Simulation summary

Q: What does r2SCAN give for the recoil ejection of I from the surface of Si(111) with one Si-H bond per outermost atom, of which 2.6 per nm² are converted to Si-I (primary knock-on atom I in the topmost position, 1 I–Si bond to the slab, directed along the normal toward vacuum, 1.15 nm² cell, 0 K) (remark: this method missed its lab check on differences between elements' cohesive energies)?
A: The unrelaxed removal energy of neutral I (all atoms fixed) is 3.09 eV.